First-principles data

cubic RbGaO2 (Fd-3m), -2% isotropic strain within the (001) plane
functional: PBEsol
ρ: 4.286 g/cm3
average nearest-neighbor distance: 2.209 Å
smallest first-neighbour distance of rubidium: 3.414 Å
maximum first-shell Rb–neighbour separation r_max: 3.614 Å

Pb3Sn2Se2Te3 (I4mm), at 6 GPa
functional: PBE
unit-cell parameter a: 4.341 Å
lattice constant c: 30.70 Å
ρ: 8.033 g/cm3
average nearest-neighbor distance: 2.998 Å
maximum first-shell Pb–neighbour separation r_max: 3.254 Å
volume change: -11.40 %

In2GaP3 (I-4m2)
functional: PBEsol
VRH shear modulus G: 37.03 GPa
Young's modulus E in the Hill approximation: 94.74 GPa
c11: 128.2 GPa
c12: 30.32 GPa
c13: 55.24 GPa

rhombohedral Bi2O3 (R-3c)
functional: PBE
remark: doubtful
lattice constant c: 14.38 Å